DFT results

* MgPb<sub>2</sub>Sn<sub>3</sub>Te<sub>6</sub> (space group C2/m, monoclinic): PBEsol heat of formation -0.39 eV atom⁻¹
* Sb4S3SeTe2 (space group R3m): vdW-DF3-opt2 (remark: doubtful: it includes the strain energy of another functional's geometry) heat of formation -0.23 eV atom⁻¹
* KLiWO<sub>4</sub> (space group I-4, tetragonal): r2SCAN heat of formation -2.41 eV atom⁻¹
* Sc<sub>3</sub>Tl<sub>2</sub>InTe<sub>6</sub> (space group C2/m, monoclinic): HSE06 (remark: doubtful: it includes the strain energy of another functional's geometry) heat of formation -1.07 eV atom⁻¹